First-principles data

crystal & space group & method & calculated energy gap [eV] \\
\hline
Ga-Bi compound GaBi & Fm-3m, #225 & HSE06 & 0.0 \\